Computed values

Pu₂SOF₂ in P4̄m2, #115 by PBEsol (remark: doubtful) → calculated bandgap energy 0.00 eV
TlF, (010) film, about 9 Å thick, with K for the outermost Tl by LDA → calculated bandgap energy 3.38 eV
Au3Al2 in R-3m, (10-11) surface, 10.5 Å film by LDA → calculated bandgap energy 0.00 eV
Ag₂Al in C2/c, #15, (100)-oriented surface, 14.2-Å-thick slab by LDA → calculated bandgap energy 0.00 eV
Mg₂Co₃Ga in P6₃/mmc, #194, (101̄0)-oriented surface, 4.2-Å-thick slab by HSE06 → calculated bandgap energy 0.00 eV
NbSn₂ in I4/mmm, #139, (100)-oriented surface, 5.4-Å-thick slab by HSEsol → calculated bandgap energy 0.00 eV [expt.: bulk NbSn2 (Fddd): band gap = 0 eV (a metal, no gap)]
InGa₃S₆ in P1, #1 by HSE03 → calculated bandgap energy 2.68 eV
Mg₃IrAu₂ in P4/mmm, #123 by HSE03 → calculated bandgap energy 0.00 eV
In₂AlGaO₆ in Cm, #8 by DD-r2SCANH → calculated bandgap energy 4.75 eV
TiBi₄ in C2/c, #15, (001)-oriented surface, 9.0-Å-thick slab by r2SCAN+SOC → calculated bandgap energy 0.00 eV
Ba2SnTe3 in C2/c, (001) surface, 4.5 Å film by HSE06 → calculated bandgap energy 1.43 eV
Zr₂Ge in I4/mcm, #140, (101)-oriented surface, 10.4-Å-thick slab by HSE06 → calculated bandgap energy 0.00 eV
orthorhombic AISe, (100)-oriented surface, 11.0-Å-thick slab by r2SCAN+rVV10 → calculated bandgap energy 1.08 eV [expt.: bulk AgInSe2 (chalcopyrite, I-42d): band gap = 1.24 eV]
Hf₃Ti₂Se₁₀ in C2/m, #12 by HISS → calculated bandgap energy 0.89 eV
Rh₆SnPb in Cmmm, #65 by HSE06 → calculated bandgap energy 0.00 eV
Ba6Mg2In in Fmmm, (100) surface, 9.1 Å film by r2SCAN+SOC → calculated bandgap energy 0.00 eV
In₂AlGaP₂As₂ in P2, #3 by AM05 → calculated bandgap energy 0.72 eV
Li₄IrO₄ in I4/m, #87, (101)-oriented surface, 9.8-Å-thick slab by HSE06 (remark: not the ground state; doubtful: two programs disagree under PBEsol) → calculated bandgap energy 2.52 eV
SrAgVTe₃ in P2₁/m, #11 by HSE06 (remark: doubtful) → calculated bandgap energy 0.34 eV
Ca₃Pt₂In₃ in P6̄2m, #189, (101̄0)-oriented surface, 19.1-Å-thick slab by vdW-DF-cx → calculated bandgap energy 0.00 eV
Cs₂AuCuSe₂ in C2/m, #12, (010)-oriented surface, 8.1-Å-thick slab by r2SCAN → calculated bandgap energy 0.39 eV
Hf₃Al₂, thin film exposing the (100) face, around 11 Å in thickness by HSE06 → calculated bandgap energy 0.00 eV
Zr₃TiTe₁₂ in Cm, #8 by HSEsol → calculated bandgap energy 0.00 eV
Au₃Cu in I4/mmm, #139, (100)-oriented surface, 4.0-Å-thick slab by HSE06 → calculated bandgap energy 0.00 eV [expt.: bulk Au3Cu (ordered L1_2, Pm-3m): band gap = 0 eV (metallic, no gap)]
PdNiSn₄ in P2₁/c, #14, (010)-oriented surface, 13.9-Å-thick slab by HSE06 → calculated bandgap energy 0.00 eV
CaCu3Si2Ge2O12 in C2/m by PBEsol+DMFT → calculated bandgap energy 3.56 eV
NaNiO6I in P312, (11-20) surface, 9.9 Å film by HSE06 → calculated bandgap energy 2.64 eV
KAsF₄ in C2, #5 by B1WC → calculated bandgap energy 6.17 eV
B2 ScIr, (110)-oriented surface, 9.0-Å-thick slab by SCAN+rVV10 → calculated bandgap energy 0.00 eV
K₂Pb₂AsSb in P3m1, #156, (112̄0)-oriented surface, 6.6-Å-thick slab by HSE06 → calculated bandgap energy 0.79 eV
Mg₄HfAg₅ in P4/mmm, #123, (101)-oriented surface, 6.3-Å-thick slab by r2SCAN → calculated bandgap energy 0.00 eV
Hf₆CuZn₅ in Immm, #71, (001)-oriented surface, 13.8-Å-thick slab by HSE03 → calculated bandgap energy 0.00 eV